Simulation summary

Rh in Fm-3m, exchange of a solute Mg atom with a neighboring Rh vacancy, d = 2.69 Å, Δ(x, y, z) = (0, 0.5, 0.5) in fractional coordinates by RPBE (remark: not checked against measurements) => migration barrier 0.55 eV
Ni(111) with adsorbed CH3C(CH3)N by rev-vdW-DF2 (remark: this method missed its lab check) => formation energy E_f with respect to gaseous CH4, NH3 and H2 1.75 eV
ZnO in P63mc, substitutional Hg solute on the Zn site at the (0001) growth fault (I1), in the q = 0 charge state by HSE06 on r²SCAN geometries (remark: not checked against measurements) => segregation energy at the site closest to the fault plane (negative = bound) -0.043 eV
amorphous InGaZnO4, 24 In atoms, defect-free, quenched sample 8 by r2SCAN (remark: not checked against measurements; a learned potential made the glass) => mean initial-state ΔEB(In 1s) for the 8 sites with In–O coordination number 5 (zero at the mean of all In sites) 0.11 eV, mean initial-state ΔEB(In 1s) for the 15 sites with In–O coordination number 6 (zero at the mean of all In sites) -0.05 eV
the reaction CHCCHCCCH* + O* → CHCCCHCC* + OH* on Ru(10-11) by r²SCAN+rVV10//rev-vdW-DF2 (remark: not checked against measurements) => surface reaction energy ΔE, each adsorbate in its own cell 0.46 eV
Ag in place of one Al atom 5.4 Å below the Al-terminated Al3Ti(110) surface by r²SCAN+rVV10 on rescaled rev-vdW-DF2 geometries (remark: the same calculation in rev-vdW-DF2 missed its lab check on pure metals) => reaction energy ΔE for host + Ag(s) → Ag-substituted host + Al(s) 1.16 eV
(001) face of bare monoclinic WO3, ordered monolayer of the carboxylic acid C3H6O2 (R-COOH → RCOO* + H*, R = ethyl, H* on a surface anion), molecules packed at 1.84 per nm², 1 to a cell by rev-vdW-DF2 (remark: not checked against measurements; protons moved, so the layer isn't quite the equation's product) => average reaction energy per adsorbate (uncoated surface and gas as reference, negative = favourable) -1.38 eV, ΔE_rxn per unit area (vs uncoated surface + gas, negative if exothermic) -2.5 eV/nm²
clean C54-TiSi2(001) slab, P atom (in PH2; bonded to 2 H, and to Si and Ti of the surface) of reacted PH3 (split into PH2 (on Si and Ti) and H (on Si and Ti)), adsorption density 0.64 nm⁻² by PBEsol ΔSCF on r²SCAN+rVV10 geometries (remark: its lab check passed, but had no case like this; the thin slab distorts; the surface is metastable, as it has a lower form; other products may be lower) => P 2p3/2 core-level binding energy relative to EF (calibrated against one experimental peak) 129.83 eV